{"compound": "Cl atom elimination from ZrCl(OH)3 upon gas-phase electron capture to leave the Zr(OH)3⁻ anion", "method": "ωB97M-V//ωB97X-D3(BJ)", "remark": "not checked against measurements", "thermochemical threshold energy at 0 K [eV]": 4.93}
{"compound": "gas-phase dissociative electron attachment e⁻ + ZnMe(vinyl) → ZnMe + C2H3⁻", "method": "r2SCAN-D4//ωB97X-D3(BJ)", "remark": "not checked against measurements", "thermochemical threshold energy at 0 K [eV]": 2.78}
{"compound": "gas-phase dissociative attachment (e + W(CO)3(N2) → N2 + W(CO)3⁻)", "method": "PBE0-D3(BJ)//ωB97X-D3(BJ)", "remark": "not checked against measurements", "thermochemical threshold energy at 0 K [eV]": -0.69}
{"compound": "H atom elimination from RuH2(CO)3 upon gas-phase electron capture to leave the RuH(CO)3⁻ anion", "method": "r2SCAN-D4//ωB97X-D3(BJ)", "remark": "not checked against measurements", "thermochemical threshold energy at 0 K [eV]": 0.50}
{"compound": "NbCl2 + Cl⁻ channel of DEA to gaseous NbCl3", "method": "r2SCAN-D4//ωB97X-D3(BJ)", "remark": "not checked against measurements", "thermochemical threshold energy at 0 K [eV]": 0.82}
{"compound": "CCl2CCl⁺ formation from gas-phase C2HCl3 (e⁻ + C2HCl3 → CCl2CCl⁺ + H + 2e⁻)", "system": "parent molecule: trichloroethylene", "method": "CCSD(T)//ωB97X-D3(BJ)", "thermochemical threshold energy at 0 K [eV]": 13.55}
{"compound": "Cl atom elimination from SnCl3 upon gas-phase electron capture to leave the SnCl2⁻ anion", "method": "r2SCAN-D4//ωB97X-D3(BJ)", "remark": "not checked against measurements", "thermochemical threshold energy at 0 K [eV]": 0.36}
{"compound": "the gas-phase dissociative ionization e⁻ + AsH2(OSiMe3) → AsH2⁺ + OSiMe3 + 2 e⁻", "method": "r2SCAN-D4//ωB97X-D3(BJ)", "remark": "not checked against measurements", "thermochemical threshold energy at 0 K [eV]": 12.87}
{"compound": "gas-phase ion-pair formation e⁻ + Al(allyl)2 → Al(allyl)⁺ (rearranged) + allyl⁻ + e⁻", "method": "r2SCAN-D4//ωB97X-D3(BJ)", "remark": "not checked against measurements", "thermochemical threshold energy at 0 K [eV]": 8.48}
{"compound": "gas-phase dissociative electron attachment e⁻ + GeMeEt → GeMe⁻ + C2H5", "method": "B2GP-PLYP-D3(BJ)//ωB97X-D3(BJ)", "remark": "not checked against measurements", "thermochemical threshold energy at 0 K [eV]": 1.80}
{"compound": "gas-phase dissociative attachment (e + Bi(OH) → OH + Bi⁻)", "method": "ωB97M-V//ωB97X-D3(BJ)", "remark": "not checked against measurements", "thermochemical threshold energy at 0 K [eV]": 1.62}
{"compound": "the gas-phase dissociative electron attachment e⁻ + GeMeBr3 → GeMeBr2⁻ + Br", "method": "CCSD(T)//ωB97X-D3(BJ)", "remark": "not checked against measurements", "thermochemical threshold energy at 0 K [eV]": 0.34}
{"compound": "the gas-phase dissociative ionization e⁻ + SnCl2I2 → SnClI2⁺ + Cl + 2 e⁻", "method": "ωB97M-V//ωB97X-D3(BJ)", "remark": "not checked against measurements", "thermochemical threshold energy at 0 K [eV]": 11.44}
{"compound": "reaction IrBr(CO)3(g) + e⁻ → IrBr(CO)2⁻(g) + CO⁺(g) + e⁻", "method": "ωB97M-V//ωB97X-D3(BJ)", "remark": "not checked against measurements", "thermochemical threshold energy at 0 K [eV]": 13.63}
{"compound": "gas-phase ion-pair formation e⁻ + InH2(NHMe) → InH(NHMe)⁺ + H⁻ + e⁻", "method": "B2GP-PLYP-D3(BJ)//ωB97X-D3(BJ)", "remark": "not checked against measurements", "thermochemical threshold energy at 0 K [eV]": 8.96}
{"compound": "H atom elimination from InH3 upon gas-phase electron capture to leave the InH2⁻ anion", "method": "r2SCAN-D4//ωB97X-D3(BJ)", "remark": "not checked against measurements", "thermochemical threshold energy at 0 K [eV]": 1.62}